Simulation summary

Compound	Symmetry	Method	Density of electronic states g(E) within roughly 0.2 eV on either side of the Fermi level [states/eV per atom]	Mean Fermi velocity ⟨vF⟩ [10⁵ m/s]
cubic YPtPdIn	F4̄3m	HSEsol	0.399	8.492